DFT results

1. Sn3CdO4 [P3m1, trigonal]: DFT (PBEsol) electron effective mass m* 0.41 m_0